* MoV2TaC4 (space group Pmm2): DFT (PBEsol) enthalpy of formation -0.40 eV/atom
* Mg4STe2Se (space group No. 6): r2SCAN+rVV10 enthalpy of formation -1.25 eV/atom
* Nb4Rh4SbAs3 (space group No. 215): r2SCAN+rVV10 enthalpy of formation -0.43 eV/atom
* BeGaAlSe4 (space group No. 82): BEEF-vdW enthalpy of formation -0.75 eV/atom
* CaTe3 (space group No. 41): MACE-MPA-0 (machine-learned potential) enthalpy of formation -0.69 eV/atom
* CaMg2La (space group Fm-3m): DFT (PBEsol) enthalpy of formation -0.10 eV/atom
* BaSrZnGe (space group No. 160): r2SCAN meta-GGA enthalpy of formation -0.47 eV/atom
* RbAuF6 (space group No. 148): vdW-DF-C09 enthalpy of formation -1.63 eV/atom
* MgZn2S2Te (space group P3m1): DFT (PBEsol) enthalpy of formation -0.82 eV/atom
* CuAl2Se3Cl (space group Cm): DFT-LDA enthalpy of formation -0.87 eV/atom
* Hg4SSeTe2 (space group No. 121): vdW-DF3-opt1 enthalpy of formation -0.10 eV/atom
* FrOsF6 (space group No. 166): r2SCAN meta-GGA enthalpy of formation -2.41 eV/atom
* SrCaNi2Ag2Si4 (space group C222): DFT (PBEsol) enthalpy of formation -0.41 eV/atom
* BaSrTiSe4 (space group No. 11): DFT (PBEsol) enthalpy of formation -1.66 eV/atom
* InGa2Sb3 (space group No. 25): AM05 (remark: doubtful: it includes the strain energy of another functional's geometry) enthalpy of formation -0.12 eV/atom
* Sr2PdO4 (space group No. 65): AM05 enthalpy of formation -1.77 eV/atom